Computed values

| compound | case | functional | remark | ¹⁷O NMR quadrupolar coupling parameter C_Q [MHz] |
|---|---|---|---|---|
| amorphous InGaZnO4 (cooled at 3 K/ps) | O atom (bonded to 1 In, 1 Ga and 2 Zn; 3.80 Å from the defect) at an O vacancy (charge 0; the missing O was bonded to 1 In, 1 Ga and 2 Zn; nearest metals Zn at 1.4 Å, Zn at 1.7 Å, In at 2.3 Å, Ga at 2.7 Å and Ga at 3.1 Å) | HSE06 on r2SCAN geometries | such values missed their lab check; a learned potential made the glass; includes a lasting rearrangement of the glass; the sign means little, as η is near 1 | 2.08 |